First-principles data

Compound	Symmetry	System	Theory	Volume [Å³/atom]
tetragonal VTiO₄	P-42₁m	ε_biax = +1.5% in the (001) plane	PBE	11